{"compound": "ordered HgSe0.25Te0.75", "space_group": "P3m1", "method": "Stillinger-Weber (force field)", "remark": "without LO-TO splitting", "highest optical phonon frequency at Γ [cm^-1]": 202}
{"compound": "Hg2STe", "space_group": "P3m1", "method": "LDA", "remark": "without LO-TO splitting", "highest optical phonon frequency at Γ [cm^-1]": 248}
{"compound": "Au3In", "space_group": "Pm-3m", "method": "MACE-MPA-0 (machine-learned potential)", "remark": "without LO-TO splitting", "highest optical phonon frequency at Γ [cm^-1]": 121}
{"compound": "Sr2HfPbO6", "space_group": "I4/m", "method": "SevenNet-l3i5 (machine-learned potential)", "remark": "without LO-TO splitting", "highest optical phonon frequency at Γ [cm^-1]": 729}